Computed values

r²SCAN+rVV10 predicts that amorphous B0.61Si0.24H0.15 (1.886 g/cm3) (remark: a learned potential made the glass) has a Young's modulus of 117.262 GPa, a mean coordination number of 5.362, a mean bond distance of 1.907 Å, a formation energy per atom (E_form) of 0.199 eV/atom and a pressure P of -1.673 GPa.
r²SCAN+rVV10 predicts that amorphous C0.71H0.23Si0.06 (2.250 g/cm3) (remark: a learned potential made the glass) has a Young's modulus of 214.059 GPa, a mean coordination number of 3.364, a mean bond distance of 1.542 Å, a formation energy per atom (E_form) of 0.340 eV/atom and a pressure P of 5.769 GPa.
r²SCAN+rVV10 predicts that amorphous B61C21N18 (2.033 g/cm3) (remark: a learned potential made the glass) has a Young's modulus of 204.802 GPa, a mean coordination number of 3.733, a mean bond distance of 1.611 Å, a formation energy per atom (E_form) of -0.100 eV/atom and a pressure P of -4.127 GPa.
r²SCAN+rVV10 gives amorphous B0.41N0.37H0.22 (2.014 g/cm3) (remark: a learned potential made the glass) a Young's modulus of 137.593 GPa, a mean coordination number of 3.220, a mean bond distance of 1.472 Å, a formation energy per atom (E_form) of -0.731 eV/atom and a pressure P of 2.993 GPa.
r²SCAN+rVV10 predicts that amorphous C51H29O5Si15 (2.197 g/cm3) (remark: a learned potential made the glass) has a Young's modulus of 149.736 GPa, a mean coordination number of 3.461, a mean bond distance of 1.675 Å, a formation energy per atom (E_form) of -0.007 eV/atom and a pressure P of 3.470 GPa.
r²SCAN+rVV10 predicts that amorphous B39C61 (2.455 g/cm3) (remark: a learned potential made the glass) has a Young's modulus of 314.315 GPa, a mean coordination number of 3.700, a mean bond distance of 1.574 Å, a formation energy per atom (E_form) of 0.431 eV/atom and a pressure P of 3.001 GPa.
r²SCAN+rVV10 gives amorphous Si0.52C0.48 (2.343 g/cm3) (remark: a learned potential made the glass) a Young's modulus of 183.120 GPa, a mean bond distance of 1.939 Å, a formation energy per atom (E_form) of 0.332 eV/atom and a pressure P of -7.931 GPa.
r²SCAN+rVV10 predicts that amorphous C48Si39N13 at 2.506 g/cm³ (remark: a learned potential made the glass) has a Young's modulus of 203.699 GPa, a mean coordination number of 3.510, a mean bond distance of 1.811 Å, a formation energy per atom (E_form) of 0.173 eV/atom and a pressure P of -5.259 GPa.